compound; case; functional; remark; result
amorphous SiO2 with 4.1 OH per 100 Å² of surface; "reaction C10H23Si* + H2O → C10H24OSi + H* at a full inhibitor layer of (dimethylamino)dimethyl(octyl)silane (bound by SiMe2(nOct)(NMe2) + H* → SiC10H23* + C2H7N; 2.8 per nm²), at a gas pressure of 10 Pa, in a 1.45 nm² simulation cell"; transition-state theory on r²SCAN+rVV10; "this method missed its lab check on layers' densities and losses; one patch of a glass that a learned potential made; the reference surface relaxed to a lower form; the slab has a lower form"; "log10 k in s⁻¹ for the product desorption step at 250 °C 8.3; log10 of the reaction probability at 250 °C -12.8"
bare Ru(0001) surface; "reaction HfCp(NMe2)3 → C11H22HfN3* + H* (by C-H scission; HfCp(NMe2)3 = (cyclopentadienyl)tris(dimethylamido)hafnium) at a full inhibitor layer of octylphosphonic acid (bound by OctPO3H2 → PC8H18O3* + ½ H2; 5.7 per nm²), at a gas pressure of 10 Pa, in a 1.57 nm² simulation cell"; transition-state theory on optB88-vdW//r²SCAN+rVV10; "not checked against measurements; a structure isn't fully relaxed; a surface atom is drawn up, over an unknown barrier; from a constrained structure, not a true saddle; with estimated vibrations"; "activation energy of the reaction from the adsorbed state, from the local Arrhenius slope at 250 °C 8.54 eV; log10 of the first-order rate constant for reaction of the adsorbed species, in s⁻¹, at 250 °C -73.9; log10 of the reaction probability at 250 °C -87.5"
F-terminated amorphous HfO2 (6.7 F nm⁻²); "reaction MoCl5 → MoCl4* + Cl* at a full inhibitor layer of (dimethylamino)trimethylsilane (bound by SiMe3(NMe2) + F* → C2H6N* + SiC3H9F; 2.5 per nm²), supercell area of 1.19 nm²"; rev-vdW-DF2//r²SCAN+rVV10; "not checked against measurements; a surface atom is drawn up, over an unknown barrier; one patch of a glass that a learned potential made; the slab has a lower form"; ΔE_rxn (separated reactants → adsorbed products) -1.04 eV
TiN(111), with a full layer of O in the places of the next N, and H on one O in three, carrying the product of Ru(chd)(CO)3 → Ru(chd)(CO)2* + CO; H2 adsorbed, at a gas pressure of 10 Pa, in a 0.93 nm² simulation cell; transition-state theory on r²SCAN+rVV10; not checked against measurements; log10 θeq of the intact molecule at 250 °C, neglecting reactions -7.6
bare W(110); "reaction Hf(NMe2)4 → Hf(NMe2)3* + NMe2* (Hf(NMe2)4 = tetrakis(dimethylamido)hafnium) at a full inhibitor layer of 1-hexene (bound by BuCHCH2 → C6H11* + ½ H2; 3.4 per nm²), 1.48 nm² cell"; r²SCAN+rVV10; "not checked against measurements; from a constrained structure, not a true saddle"; "apparent barrier (transition state vs. separated reactants) 3.00 eV; Ea from the adsorbed state 3.88 eV; inhibitor-induced shift in transition-state energy (inhibited minus uninhibited surface, each at its best site) 6.58 eV"